PET-MAD-S 1.6 (machine-learned potential) predicts that the (10-10) face of Sc3IrGa5 in P-62m, #189 (22.8 Å thick) has a surface energy σ of 1.62 J/m2. HSE06 hybrid DFT gives the (110) face of Fe5Pt4Pd in P2/m, #10 (9.2 Å thick) (remark: doubtful: it includes the strain energy of another functional's geometry) a surface energy σ of 1.96 J/m2. DFT (PBEsol) predicts that the (110) face of SrSb2 in P21/m, #11 (9.5 Å thick) has a surface energy σ of 0.58 J/m2. DFT (PBEsol) gives the (100) face of YPd2Au8 in C2/m, #12 (21.6 Å thick) a surface energy σ of 1.34 J/m2.